Q: What does PBEsol give for neutral manganese on the platinum site in MnPtNi₂ (#123) (32-atom cell, chemical potentials of the pure elements)?
A: The defect formation enthalpy ΔHf is 1.21 eV.

Task: estimate the r2SCAN result for ordered Al₁.₅In₀.₅O₃ (#8).
Answer: average volume per atom 10.5 Å³ per atom

Q: What does mBEEF give for a neutral La interstitial in LaPt3Sn (P4mm) (30-atom cell, from the pure elements) (remark: doubtful: it includes the strain energy of another functional's geometry)?
A: The defect formation enthalpy ΔHf is -1.10 eV.

Task: estimate the r2SCAN result for TiGeO₄(001) (#14) (thickness t = 4.9 Å).
Answer: EA 4.53 eV

Q: What does r2SCAN give for SrTiO₃(101̄1) (#148) (thickness t = 4.4 Å)?
A: The γ_surf is 0.71 J m⁻².

Q: What does HSE06 give for a (11-20) film of InAu2SbBi2 (about 9 Å thick (on the ordered crystal's own axes), with Ag for the outermost In)?
A: The calculated band gap is 0.00 eV.

Q: What does r2SCAN give for the (001) surface of Ca5Se4Te (I4/m) (11.9 Å film)?
A: The ionisation energy is 4.98 eV.

Q: What does HISS give for Cs4Cu3NiAs4 (P1)?
A: The net spin moment is 0.08 μB per atom.

Q: What does WC give for an antimony-for-iron substitution in Fe₂Al₃Si (#227) (substituted fraction x = 1/8) (remark: doubtful: the average over energy may be far from the value at the Fermi level itself, and can even change the other way)?
A: The mean density of states in a window of roughly ±0.4 eV centred on EF is 0.473 states/eV per atom.

Q: What does PBEsol give for RbSr₂TaO₅(010) (#71) (thickness t = 9.4 Å)?
A: The EA is 3.29 eV.

Q: What does r2SCAN give for a neutral Ti-on-Fe antisite (site 2 of 3) in Ti4Fe3Pd (P4/mmm) (32-atom cell) (remark: doubtful)?
A: The mean density of states in a window of roughly ±0.4 eV centred on EF is 0.743 states/eV per atom, the spin polarisation near the Fermi level is 3.83 %, the net magnetic moment of the simulation cell (spin only) is 7.085 Bohr magnetons and the maximum spin magnetic moment on a single atom is 1.925 Bohr magnetons.

Q: What does AM05 give for a neutral Sr interstitial in Sr3MoO6 (R-3) (40-atom cell)?
A: The net magnetic moment of the simulation cell (spin only) is 2 Bohr magnetons and the maximum spin magnetic moment on a single atom is 0.630 Bohr magnetons.

Q: What does PBEsol give for Nb₆CuAs₂ (#189)?
A: The mass per unit volume is 8.682 g/cc, the avg. NN distance rNN is 2.604 Å, the cell parameter a is 6.950 Å, the unit-cell parameter c is 3.524 Å and the average bond length from As to its 9 closest atoms is 2.709 Å.

Q: What does PBEsol give for TaMnFe₂Co₄As₄ (#6)?
A: The average volume per atom is 12.5 Å³ per atom.

Q: What does optB88-vdW give for Hf₆GaP₂(101̄0) (#189) (thickness t = 6.2 Å)?
A: The calculated band gap is 0.00 eV.

Q: What does PET-MAD-S 1.6 (machine-learned potential) give for ordered In₀.₆Al₀.₄P (#8) (remark: without LO-TO splitting)?
A: The highest optical phonon frequency at Γ is 421 cm⁻¹.

Task: estimate the optB88-vdW result for Bi₃Se₄ (#166).
Answer: mean density of states in a window of roughly ±0.4 eV centred on EF 0.374 states/eV per atom

Task: estimate the PET-OMat-S (machine-learned potential) result for TaMoN₂ (#164).
Answer: E_f -0.72 eV per atom

Q: What does PBEsol+DMFT give for the neutral iron vacancy in Hf₃FeCo₂ (#164) (36 atoms per supercell)?
A: The highest long-lived on-site d-electron moment in the paramagnetic (PM) phase is 0.665 Bohr magnetons and the instantaneous d-shell moment (maximum over sites) is 1.736 Bohr magnetons.

Task: estimate the r2SCAN result for Ca₂MgAsSb (#36).
Answer: E_f -1.17 eV per atom

Task: estimate the r2SCAN+D3(BJ) result for a sodium-for-niobium substitution in NbS (#156) (substituted fraction x = 1/18).
Answer: mean density of states in a window of roughly ±0.4 eV centred on EF 0.532 states/eV per atom

Q: What does PBEsol give for CaYPd₅Ge₂ (#123)?
A: The mean density of states in a window of roughly ±0.4 eV centred on EF is 0.480 states/eV per atom.

Q: What does r2SCAN give for Ca₅MgS₆ (#12)?
A: The directionally averaged hole effective mass (harmonic mean) is 0.530 m0.

Q: What does r2SCAN give for the (001) surface of SrLaAu3 (Cmcm) (6.9 Å film)?
A: The avg. NN distance rNN is 2.943 Å, the film thickness (nucleus to nucleus) is 4.695 Å and the separation of the closest pair of atoms is 2.722 Å.